Computed values

low-density a-InGaZnO4 (ρ = 5.24 g/cm³), In atom (bonded to 4 O and 1 H; to 5 O without the defect; 1.86 Å from the defect) at an O vacancy holding one H (charge +1; as H on metal; the missing O was bonded to 1 In and 2 Zn; nearest metals In at 1.9 Å, Zn at 2.2 Å, Zn at 2.3 Å, Zn at 3.3 Å and In at 4.1 Å) by r2SCAN (remark: not checked against measurements; a learned potential made the glass; includes a lasting rearrangement of the glass; without the cell's charged background, about 0.2 eV higher per unit of positive charge; with the core hole its sign may differ) -> initial-state indium 1s core-electron binding energy minus its mean value in the film without defects 0.64 eV, In 1s binding energy shift in the initial-state approximation, relative to the same atom without the defect 0.57 eV